formula  space group  case  theory  near-Fermi-level density of states (DOS, window half-width ≈ 0.4 eV) [states/eV per atom]
Ru5Pt7  Cm  -  HSE03  0.797
AgCu19  P-1  neutral copper monovacancy (V_Cu) (site 9 of 10), simulation box of 40 atoms  HSE06 hybrid DFT  0.225
KTlAu2Te2  P-3m1  neutral potassium self-interstitial (K_i), simulation box of 24 atoms  optB88-vdW  0.169
HfZr3C2N2  Pmm2  -  OFR2  0.238